crystal	space group	system	functional	remark	result
MgNi2O3(O2)	Cmcm	-	r²SCAN+U	-	avg. Bader vol. (Mg) 4.8 Å³; avg. Bader vol. (Ni) 9.8 Å³; avg. Bader vol. (O) 15.0 Å³
Gd2Ni2Cu	Immm	-	r²SCAN	-	mean net atomic charge of Gd from Bader analysis 1.29 e; mean net atomic charge of Ni from Bader analysis -0.96 e; mean net atomic charge of Cu from Bader analysis -0.65 e
Y3Pt4Zn4	Immm	-	r²SCAN	-	single-crystal elastic constant C44 23.0 GPa; single-crystal elastic constant C55 15.0 GPa; single-crystal elastic constant C66 63.7 GPa
NiMn2I6	C2/m	-	HSE06	-	calculated energy gap 2.26 eV
LaMgAg2	R-3m	-	r²SCAN	-	ε″ (interband, 0.5 eV) 37; ε″ (interband, 0.75 eV) 24; ε″ (interband, 1 eV) 20; ε″ (interband, 1.25 eV) 19; ε″ (interband, 1.5 eV) 19; ε″ (interband, 2 eV) 12
Sr6Au5Sb	Immm	recoil-free γ-ray resonance absorption by antimony-121	r²SCAN	-	chemical isomer shift of antimony with respect to InSb 0.84 mm/s; signed quadrupole coupling constant (QCC) of Sb 1.00 mm/s; principal EFG component Vzz at the Sb site -2.28 ×10²¹ V/m²; EFG asymmetry parameter η at the Sb site 0.21
Ta2Nb10Sn3As	Pmmm	-	r²SCAN	-	closest Nb–Nb contact distance 2.53 Å; closest Ta–Ta contact distance 2.61 Å; minimum niobium–arsenic bond distance d_min 2.85 Å; minimum niobium–tin bond distance d_min 2.93 Å
HgCoBr4	P-42c	-	r²SCAN+U+rVV10	-	n(Hg 5d) per atom summed over filled states 10; mean energy of the filled mercury 5d states measured from the valence band edge -5.78 eV; n(Co 3d) per atom summed over filled states 7.3; mean energy of the filled cobalt 3d states measured from the valence band edge -3.36 eV; n(Br 4p) per atom summed over filled states 5.5; mean energy of the filled bromine 4p states measured from the valence band edge -1.75 eV
Mg6RhZn	I4/mmm	-	r²SCAN	-	D(EF) 0.30 per eV per atom
Mn3VO8	Cmc21	-	r²SCAN+U	-	K0 152 GPa
BaPtSb	P-6m2	-	r²SCAN+rVV10	-	n(Sb 5p) per atom summed over filled states 4.0; occupied Sb 5p band center relative to the Fermi level -2.55 eV
Tm2Te3	Fddd	-	HSE06	4f levels left out	calculated energy gap 1.09 eV
C9H10AgNO3	P21	-	r²SCAN+rVV10	-	me* 4.60 m₀
C28H16Cu2F8N2O10	P-1	-	r²SCAN+rVV10	-	single-crystal elastic constant C24 -2.4 GPa; single-crystal elastic constant C25 8.8 GPa; single-crystal elastic constant C26 -1.6 GPa; single-crystal elastic constant C34 -9.6 GPa; single-crystal elastic constant C35 3.1 GPa; single-crystal elastic constant C36 -2.1 GPa
ordered Hf0.5Ti0.5Ni	R-3m	-	r²SCAN	-	enthalpy of formation -0.39 eV/atom
Ta2AlB	P63/mmc	-	r²SCAN	-	CIELAB lightness L* 72; color coordinate a* 0.00; yellowness (b*) 5; C* (CIELAB color) 5